Calculated properties

NdAg8Zn4 (I4/mmm), (100) surface / r2SCAN meta-GGA / surface energy σ 1.04 J m⁻²
Sc2GeO5 (C2/c) / HSE06 hybrid DFT / calculated smallest valence-to-conduction band separation at the same k-point 6.11 eV
NbMo3(103) surface (Immm) / r2SCAN meta-GGA / electron work function 3.83 eV
Cs2Pd3S4 (Fmmm) / r2SCAN+rVV10 / magnetization M 0.00 μB per atom
HfZr4N(10-1) surface (C2/c) / r2SCAN meta-GGA / surface energy σ 2.14 J m⁻²
Pa3Al (I4/mmm) / r2SCAN meta-GGA / magnetization M 0.00 μB per atom
Cr2O(PO4) (C2/c) / r2SCAN+U / shear modulus μ 80 GPa / E-modulus 207 GPa
TbAl2Si2(10-12) surface (P-3m1) / r2SCAN+rVV10 / surface energy σ 1.05 J m⁻²
CuZn2InSe4 (I-42m) / PBEsol, with HSE06's band energies / electron mobility weighted by the density-of-states effective mass to the power 3/2 72 cm2/V·s / μe ∥ c in a uniaxial crystal 1500 cm2/V·s
Sr5CaO6 (C2/m) / HSE06 hybrid DFT / calculated smallest valence-to-conduction band separation at the same k-point 4.95 eV / calculated band gap with SOC 4.82 eV
TiV3O9 (Cc) / HSE06, on the structure from r2SCAN+U, of the electrons alone, at long wavelengths / birefringence 0.072 / refractive index 2.156
CsHgIn6 (P4/mmm) / Meep, on r2SCAN / wire grid polarizer contrast ratio at 365 nm 26.4 dB / wire-grid transmittance T at λ = 365 nm 70 %
ilmenite-type cadmium titanate / r2SCAN meta-GGA / density 5.85 g/cm3 / formation energy ΔEcp relative to the most competing phases -27 meV per atom / atomization energy per atom 5.40 eV per atom [observed: density 5.8 g/cm³ (ilmenite)]
PtAg2 (P-3m1) / r2SCAN meta-GGA / magnetization M 0.00 μB per atom
Co6(P3O10)(P2O7)2 (P21/m) / r2SCAN+U (remark: the magnetic order is undecided) / highest magnetic moment on any atom 2.77 Bohr magnetons / saturation magnetization 0.00 T / abs((N_↑ − N_↓)/(N_↑ + N_↓)) at EF 0.00 % / FM stabilisation energy against the most favourable competing order -1 meV per magnetic atom
GeV3O9 (Cc) / r2SCAN+U (remark: without LO-TO splitting) / highest phonon wavenumber at q = 0 (without LO–TO splitting) 1019 cm⁻¹
Au2InGa2 (P63/mmc) / r2SCAN+rVV10, from the Fermi surface / directionally averaged Drude plasma energy 6.54 eV
Mg2PN3 (Cmc21) / r2SCAN's harmonic phonons, and in part a learned potential's expansion of a structure that it relaxed and DFT didn't / band-gap ZPR with r2SCAN phonons -499 meV / vibrational correction to the static bandgap at room temperature from r2SCAN lattice dynamics -605 meV / slope of Eg(T) near 300 K with phonons from r2SCAN -0.692 meV/K
zinc gallate (Fd-3m), temperature: 300 / Boltzmann equation in PET-OMat, on a structure that the potential relaxed and DFT didn't / mean LTC at room temperature (phonon Boltzmann equation, machine-learned force field) 18.43 W/(m·K) / MLIP-BTE lattice thermal conductivity κL in the best-conducting direction at room temperature 18.43 W/(m·K) / lattice thermal conductivity along the least conductive direction at room temperature (BTE, machine-learned potential) 18.43 W/(m·K) / κph anisotropy ratio (max/min, 300 K, MLFF + BTE) 1.00 / isotopically pure mean κL at room temperature (MLIP, BTE) 18.70 W/(m·K) / average phonon linewidth as a percentage of frequency at room temperature from a BTE calculation with a machine learning potential (MLP) 1.74 % [observed: thermal conductivity 22.1 W/(m K) (spinel, single crystal, 298 K)]
TaGa2 (Pnma) / the Boltzmann equation for a metal (r2SCAN, scaled by Ziman's formula, with PBEsol's spin-orbit correction) / phonon-limited resistivity at 77 K from the Ziman formula (r2SCAN, including any spin-orbit correction) 8.09 μΩ·cm
Zr4GaC2 (Cmcm) / r2SCAN meta-GGA / mean atomic volume 16.5 Å³ per atom
Ag2BeSnSe4 (I-4) / r2SCAN meta-GGA / E_f -0.45 eV per atom
hafnium diarsenide (Pnma) / r2SCAN+rVV10 / bulk modulus K 125 GPa
MgZrN2 (I41/amd) / r2SCAN meta-GGA / max. principal κL (300 K, BTE, r2SCAN) 13.10 W/(m·K) / r2SCAN isotope effect P = (κ_pure − κ_nat)/κ_nat on the lattice thermal conductivity at room temperature 2.1 %
BaPdPtSb2 (P4/nmm), elements: Pd and Pt / r2SCAN meta-GGA / lowest E_f(Pd_Pt + Pt_Pd) 0.20 eV
chalcopyrite BeGeAs2, bands: hse06, direction: fastest, kelvin: 300, field: 100, length: 50 / ensemble Monte Carlo (on r2SCAN's valleys corrected by HSE06) / longitudinal electron mobility (∥ E, Monte Carlo) 680 cm2/V·s
Ho5BeS4(100) surface (I4/m) / r2SCAN meta-GGA / surface energy σ 1.05 J m⁻²
CaMgF4 (C2/c) / r2SCAN meta-GGA / static dielectric constant κ 7.0
MgFeCrO4 (Imma) / HSE06 hybrid DFT (remark: without scattering by spins) / HSE06 lattice thermal conductivity in the a direction at room temperature from the phonon BTE 29.88 W/(m·K) / κL along b at room temperature (BTE, HSE06) 32.36 W/(m·K) / κL along c at room temperature (HSE06, phonon BTE) 30.17 W/(m·K) / isotropic average of κl at room temperature in the absence of isotopic disorder (HSE06 Boltzmann transport calculation) 31.07 W/(m·K) / lattice thermal conductivity along the most conductive direction at room temperature from the Boltzmann transport equation with HSE06 32.36 W/(m·K)
MgMn5O8 (I-4m2) / r2SCAN+U / E_f -2.20 eV per atom
NiPdSi2 (Pmc21) / r2SCAN, intrinsic part, bands filled at 300 K / collinear spin Hall conductivity from r2SCAN with spins parallel to the spin current 96 ħ/e S/cm / spin Hall conductivity (r2SCAN) 81 ħ/e S/cm
Ga4GeSb2Te (I-4) / DD-RSH-CAM with spin-orbit coupling / calculated DD-RSH-CAM minimum direct gap minus fundamental gap 0.00 eV